- V3Mo2 (space group R-3m), at 12 GPa: PET-OMat-S (machine-learned potential) (remark: without LO-TO splitting) highest optical phonon frequency at Γ 289 cm-1
- Sr3CaCl8 (space group I4/mmm): SevenNet-0 (machine-learned potential) (remark: without LO-TO splitting) highest optical phonon frequency at Γ 195 cm-1